First-principles data

Crystal, Symmetry, Method, Remark, Formation energy [eV/atom]
TiIrZn2, F-43m, optPBE-vdW, doubtful: it includes the strain energy of another functional's geometry, -0.40
orthorhombic ZnGeN2, -, PET-OMat-S+D3(BJ) (machine-learned potential), -, -0.34